Computed values

Ag1 Al1 Mg2 Se4 (space group #121) by HSE06 hybrid DFT -> computed band gap Eg 2.91 eV
In2 Se3 Zr1 (space group #11) by DD-r2SCANH with spin-orbit coupling -> computed band gap Eg 0.46 eV